{"compound": "TaW₃Si₈", "space_group": "I4/mmm", "method": "GGA-PBE", "wavenumber of the lowest-lying optical phonon at the Brillouin zone centre (negative if imaginary) [cm⁻¹]": 138.1}
{"compound": "CoFeB2", "space_group": "Amm2", "method": "SevenNet-l3i5 (machine-learned potential)", "wavenumber of the lowest-lying optical phonon at the Brillouin zone centre (negative if imaginary) [cm⁻¹]": 204.9}
{"compound": "Sb₂Te₃ (antimony tritelluride)", "system": "two-dimensional (2D) nanosheet, under an in-plane biaxial strain of +2%", "method": "LDA", "wavenumber of the lowest-lying optical phonon at the Brillouin zone centre (negative if imaginary) [cm⁻¹]": 49.37}
{"compound": "AlB2-type vanadium diboride", "space_group": "P6/mmm", "system": "+1.6% [11̄00] uniaxial strain", "method": "GGA-PBEsol", "wavenumber of the lowest-lying optical phonon at the Brillouin zone centre (negative if imaginary) [cm⁻¹]": 468.1}
{"compound": "CuAsBr₄", "space_group": "C2/m", "system": "at 1 GPa", "method": "PBE+D3(BJ)", "wavenumber of the lowest-lying optical phonon at the Brillouin zone centre (negative if imaginary) [cm⁻¹]": -38.76}
{"compound": "Mn3Si", "space_group": "Fm-3m", "method": "GGA-PBEsol", "remark": "doubtful", "wavenumber of the lowest-lying optical phonon at the Brillouin zone centre (negative if imaginary) [cm⁻¹]": 226.9}
{"compound": "ZrTaGe2", "space_group": "Pmmm", "method": "PET-MAD-S 1.6 (machine-learned potential)", "wavenumber of the lowest-lying optical phonon at the Brillouin zone centre (negative if imaginary) [cm⁻¹]": -78.38}
{"compound": "Mn₂SeTe", "space_group": "P6̄m2", "method": "SevenNet-l3i5 (machine-learned potential)", "wavenumber of the lowest-lying optical phonon at the Brillouin zone centre (negative if imaginary) [cm⁻¹]": 91.97}
{"compound": "TiCrO₄", "space_group": "Pmn2₁", "method": "CHGNet 0.3.0 (machine-learned potential)", "wavenumber of the lowest-lying optical phonon at the Brillouin zone centre (negative if imaginary) [cm⁻¹]": -257.7}
{"compound": "rock salt indium(III) arsenide", "system": "(111) biaxial strain, ε = +1.6%", "method": "GFN1-xTB (tight binding)", "wavenumber of the lowest-lying optical phonon at the Brillouin zone centre (negative if imaginary) [cm⁻¹]": 201.3}
{"compound": "LiGaS₂ (lithium gallium sulfide)", "space_group": "P3m1", "method": "GGA-PBE", "wavenumber of the lowest-lying optical phonon at the Brillouin zone centre (negative if imaginary) [cm⁻¹]": 77.96}
{"compound": "K₂NiF₆ (potassium hexafluoronickelate)", "space_group": "Fm3̄m", "method": "GGA-PBE", "wavenumber of the lowest-lying optical phonon at the Brillouin zone centre (negative if imaginary) [cm⁻¹]": 58.63, "average high-frequency dielectric constant": 2.320, "long-wavelength index of refraction (isotropic average)": 1.523, "birefringence Δn (n_e − n_o)": 0.000}
{"compound": "In₂PAs", "space_group": "P3m1", "system": "(0001) biaxial strain, ε = +2%", "method": "GGA-PBEsol", "wavenumber of the lowest-lying optical phonon at the Brillouin zone centre (negative if imaginary) [cm⁻¹]": 29.42}
{"compound": "V₂CN", "space_group": "P4/mmm", "method": "r²SCAN", "wavenumber of the lowest-lying optical phonon at the Brillouin zone centre (negative if imaginary) [cm⁻¹]": 206.5}
{"compound": "NaMgHBr₂", "space_group": "Pmmm", "method": "MACE-MPA-0 (machine-learned potential)", "wavenumber of the lowest-lying optical phonon at the Brillouin zone centre (negative if imaginary) [cm⁻¹]": 56.45}
{"compound": "MgBi₂SnO₆", "space_group": "R3", "method": "MACE-MPA-0 (machine-learned potential)", "wavenumber of the lowest-lying optical phonon at the Brillouin zone centre (negative if imaginary) [cm⁻¹]": 74.71}